BaYAgS3 [C2/m, no. 12] was studied in r2SCAN with independent particles and HSE06's gap, where absorption reaches 1 per μm (remark: 0.77 eV above the gap), where its photon energy at which absorption reaches 1 per μm equals 2.64 eV.